First-principles data

With DFT-PBEsol, we obtain for the (100) surface of Fe2PtNi in I-4m2 (3.7 Å film) a specific surface energy of 2.50 J/m². Calculations on the (101) facet of Mn2Pd3 in I4/mmm (9.0 Å film) with DFT (r2SCAN) (remark: not the ground state) yield a specific surface energy of 1.72 J/m².